DFT results

| compound | symmetry | case | functional | remark | result |
|---|---|---|---|---|---|
| monoclinic ordered Mg$_{0.375}$Cd$_{0.625}$O | Pm | - | HSE06@PBE | - | calculated smallest valence-to-conduction band gap at the same k-point 1.901 eV |
| VPtSe4 | P2/m | - | PBE+D3(BJ) | - | volume 20.0 Å3/atom |
| hexagonal TiMoTe$_2$Se$_2$ | P-6m2 | - | DFT (PBE) | doubtful: it includes the strain energy of another functional's geometry | E$_{form}$ -0.60 eV per atom |
| Ce-Au-Cd-Cu compound Ce4AuCdCu2 | Pmmm | - | PET-OMat-S (machine-learned potential) | - | modulus of rigidity (Hill average) 32.33 GPa; Young's modulus (Voigt–Reuss–Hill average) 83.28 GPa |
| orthorhombic Ti$_3$V$_2$N$_5$ | Immm | -1% axial strain in the [100] direction | r2SCAN meta-GGA | - | volume 9.1 Å3/atom |
| tetragonal Hf$_3$CrC$_2$N$_2$ | P4mm | +1% equibiaxial strain in (001) | PET-OMat-S (machine-learned potential) | - | volume 11.8 Å3/atom |
| TiSSe | - | two-dimensional crystal | r²SCAN+rVV10 | - | density of states N(E) averaged over approximately E$_F$ ± 0.2 eV 0.171 states/eV per atom |
| AsVSe$_4$ | - | two-dimensional crystal | DFT-LDA | doubtful | density of states N(E) averaged over approximately E$_F$ ± 0.2 eV 0.364 states/eV per atom |